Crystal	Space group	Case	Method	Remark	Result
As vacancy near the Al₂O₃/Ga-terminated GaAs(001) interface	-	1.7 Å into the GaAs from interface 1, the upper cation-terminated (001) face of GaAs against Al2O3, at a site bonded to 4 Ga	HSE06	one site in one model; one charge is only metastable; the defect moves or rebonds away from this site; includes a wider rearrangement of the stack; not converged with the cell's size; this method missed its lab check; includes rebonding	vertical level above valence band of GaAs (charge -2 to -1) 0.30 eV; relaxation energy after the vertical transition (charge -2 to -1) 1.19 eV; mass-weighted displacement ΔQ between the charge states (-1/-2) 25.3 amu^½ Å
indium gallium oxide (amorphous, 3 In per 1 Ga)	-	O atom (bonded to 4 In; 2.58 Å from the defect) at an O vacancy holding one H (charge +1; as H on metal; the missing O was bonded to 3 In and 1 Ga; nearest metals In at 2.0 Å, In at 2.1 Å, Ga at 2.1 Å, In at 2.7 Å and Ga at 3.7 Å)	HSE06 on r²SCAN geometries	such values missed their lab check; a learned potential made the glass	quadrupole coupling C_Q of ¹⁷O 2.29 MHz
Pt	Fm3̄m	free-standing 0.68 nm thick (111) film, 3 atomic layers, with 7.5 O atoms/nm² adsorbed in an ordered layer on the top face	r²SCAN on rescaled PBEsol geometries	-	density of states at the Fermi level (per atom of the conductor) 1.15 states/(eV atom)
4H-SiC	-	defect pair of a Sc atom occupying a Si lattice site and a Si-on-C antisite defect, in its lowest form at each charge	HSE06	not checked against measurements	lowest principal value of the elastic dipole (positive if it expands the crystal) (charge +1, Fermi level at the valence band top) 11.7 eV; middle principal value of the elastic dipole (positive if it expands the crystal) (charge +1, Fermi level at the valence band top) 28.6 eV; highest principal value of the elastic dipole (positive if it expands the crystal) (charge +1, Fermi level at the valence band top) 36.2 eV